First-principles data

Mn₄Co₈Ga₃Ge (space group R3̄m)
functional: r²SCAN
volume per atom: 11 Å³/atom

TiSe (space group P6̄m2)
functional: r²SCAN
modulus of rigidity: 85.8 GPa
E-modulus: 209 GPa

Al2S3 (space group Cc)
functional: r2SCAN+rVV10
volume per atom: 21 Å³/atom

MnGaSi (space group P4/nmm)
functional: r²SCAN
bulk modulus K: 120 GPa